Simulation summary

formula, system, functional, remark, result
"thermal ALD of MoSi2 on Si-terminated tetragonal MoSi2(112) from MoF6, then SiCl4, then H2", "doses: 10 Pa for 2 s then 100 Pa for 10 s then 100 Pa for 10 s, with 5 s purges", a mean-field microkinetic model on r²SCAN+rVV10//rev-vdW-DF2 (worse than guessing on published processes), "this model missed its lab check; saturation is unsure, as dense layers rebuild the surface; no growth of MoSi2; that may be false, as this functional puts deposition too far uphill; not yet steady", net growth per cycle (GPC) of Mo at 400 °C 0.00 atoms/nm²; net growth per cycle (GPC) of Si at 400 °C -0.067 atoms/nm²
thermal ALD cycle MoCl4 / purge / N2H4 / purge for Mo on Mo(111), "doses: 10 Pa for 2 s then 100 Pa for 10 s, with 5 s purges", a mean-field microkinetic model on rev-vdW-DF2 (worse than guessing on published processes), "this model missed its lab check; saturation is unsure, as dense layers rebuild the surface; no growth of Mo, with solid MoN favoured; that may be false, as this functional puts deposition too far uphill", net growth per cycle (GPC) of Mo at 100 °C 0.00 atoms/nm²; net growth per cycle (GPC) of Mo at 200 °C 0.037 atoms/nm²